{"formula": "VAgRb2Se4", "sg": "Fddd", "case": "(100) surface, 4.4 Å thick film", "xc": "DFT (PBEsol)", "ionization potential [eV]": 3.79}
{"formula": "TaLa2N3O", "sg": "Immm", "case": "(100) surface, 7.9 Å thick film", "xc": "HISS", "ionization potential [eV]": 3.69}
{"formula": "GaAl2PAs2", "sg": "Imm2", "case": "(010) surface, 17.8 Å thick film", "xc": "DFT (PBEsol)", "ionization potential [eV]": 5.27}
{"formula": "SnZrSSe3", "sg": "Pmn21", "case": "freestanding sheet, 1L nanosheet", "xc": "TASK", "ionization potential [eV]": 6.32}
{"formula": "La2ReO5", "sg": "I4/m", "case": "(100) surface, 8.9 Å film", "xc": "DFT (r2SCAN)", "ionization potential [eV]": 2.95}
{"formula": "Pt2ZrSe5Te", "sg": "Cm", "case": "freestanding sheet, 2-layer slab", "xc": "rVV10", "remark": "doubtful", "ionization potential [eV]": 5.19}
{"formula": "NaSO4", "sg": "P-1", "case": "(001) surface, 11.5 Å film", "xc": "HISS", "ionization potential [eV]": 9.42}
{"formula": "Sr2SiO4", "sg": "Fddd", "case": "(001) surface, 9.7 Å film", "xc": "mTASK", "ionization potential [eV]": 5.61}
{"formula": "MgGeN2", "sg": "P21/c", "case": "(001) surface, 8.3 Å film", "xc": "DFT (LDA)", "ionization potential [eV]": 5.00}
{"formula": "AgLuCs2F6", "sg": "Fm-3m", "case": "(110) surface, 9.7 Å thick film", "xc": "DFT (r2SCAN)", "ionization potential [eV]": 6.00}
{"formula": "InAlTe2", "sg": "R3m", "case": "(11-20) surface, 6.1 Å film", "xc": "hybrid DFT (HSE06)", "remark": "doubtful: this k-mesh is coarse for a metal", "ionization potential [eV]": 4.84}
{"formula": "Ag2SiSeTe2", "sg": "Cmc21", "case": "(010) surface, 11.1 Å thick film", "xc": "DFT (PBEsol)", "ionization potential [eV]": 5.05}
{"formula": "AgNiO2", "case": "(001) film, about 7 Å thick (on the ordered crystal's own axes), with Na for the outermost Ag", "xc": "DFT (r2SCAN)", "remark": "doubtful", "ionization potential [eV]": 4.22}
{"formula": "UO2F2 (uranyl difluoride)", "sg": "R-3m", "case": "freestanding sheet, 1L nanosheet", "xc": "LDA+SOC", "ionization potential [eV]": 8.94}
{"formula": "ScCrO3", "sg": "Pnma", "case": "(001) surface, 7.5 Å film", "xc": "DFT (r2SCAN)", "remark": "not the ground state", "ionization potential [eV]": 4.98}
{"formula": "Sn4GeTe5", "sg": "I4", "case": "(100) surface, 14.7 Å film", "xc": "hybrid DFT (HSE06)", "ionization potential [eV]": 4.55}